Calculated properties

Fd-3m Ge(110) on Pnma BaCu2Se2(100)
functional: r²SCAN+rVV10 with HSE06 band edges
valence offset (film less substrate): 1.11 eV
conduction offset (film less substrate): 0.0937 eV

hexagonal cadmium selenide (10-10)/strontium sulfide (100) heterointerface
functional: r²SCAN+rVV10 with HSE06 band edges
valence offset (film less substrate): 0.728 eV
conduction offset (film less substrate): -1.23 eV

strontium disulfide (001)/Cu$_2$HgSiTe$_4$(001) heterointerface
functional: r²SCAN+rVV10 with HSE06 band edges
valence offset (film less substrate): -1.43 eV
conduction offset (film less substrate): 0.252 eV

silver iodide (110)/cubic gallium nitride (110) heterointerface
functional: r²SCAN+rVV10 with HSE06 band edges
valence offset (film less substrate): 0.436 eV
conduction offset (film less substrate): -0.292 eV